Computed values

WC gives Pd3Cd (space group Pm-3m) a cell volume per atom of 15.5 A^3/atom.